Simulation summary

optB88-vdW//rev-vdW-DF2 run on SiHF3* → SiHF2* + F* on Ir(211) (remark: the same calculation in rev-vdW-DF2 missed its lab check; it probably has a faster way to split; DFT didn't follow the whole path) finished: ETS − EIS, with the adsorbed reactant as initial state = 0.83 eV, transition-state energy referenced to the vapour-phase reactant = 0.49 eV
HSE06 on r²SCAN geometries run on amorphous 1:3:2 indium-gallium-zinc oxide, Ga atom (bonded to 4 O; 3.12 Å from the defect) at an O vacancy holding one H (charge -1; as H on metal; the missing O was bonded to 1 In and 2 Ga; nearest metals Ga at 1.8 Å, Ga at 2.0 Å, Ga at 2.8 Å, In at 3.0 Å and Zn at 3.3 Å) (remark: such values missed their lab check; a learned potential made the glass; metals trap two of the electrons, and in HSE06 such forms are almost never as stable as charge +1; includes a lasting rearrangement of the glass) finished: C_Q (e²qQ/h) of ⁷¹Ga = 17.8 MHz